Formula & System & Theory & Remark & Relative Gibbs energy of the pre-reactive complex (25 °C, separated reactants as zero) [kJ/mol] & ΔGTS relative to the free reactants for Zr–O bond scission at 25 °C [kJ/mol] & Gibbs free energy of the product complex relative to the separated reactants at 25 °C [kJ/mol] \\
\hline
OH⁻-mediated Zr–O bond cleavage in the ZrF3-OSi(OH)3 cluster model of zirconium silicate in aqueous solution & with 3 extra water molecules treated explicitly, 1 mol L⁻¹ etchant, via hydrolysis & r²SCAN-D4/SMD//B3LYP-D4 & this method missed its lab check; includes the metal's uptake of water; the metal may hold too few waters; forms with a further bridge, which can be much lower, were left out & -126.2 & -84.7 & -106.7 \\